Ba3Sr3AgZn2 (P31m), neutral B interstitial, 27-atom cell, from the pure elements
functional: GGA-PBEsol
E_form: 1.08 eV

tetragonal CoPtNi2Al2 (P4mm)
functional: PBEsol+DMFT
long-time d-shell moment in the paramagnet (maximum over sites): 0.754 Bohr magnetons
maximum equal-time d-shell moment: 1.545 Bohr magnetons